Formula & Symmetry & Method & Result \\
\hline
tetragonal NbAgZn$_{2}$ & P4/mmm & r²SCAN & formation energy -0.09 eV per atom \\
Ta2Nb3W & Cmmm & r²SCAN & states at the Fermi level per eV per atom of its element (Ta 5d) 1.11; states at the Fermi level per eV per atom of its element (Nb 4d) 1.00; states at the Fermi level per eV per atom of its element (W 5d) 0.77 \\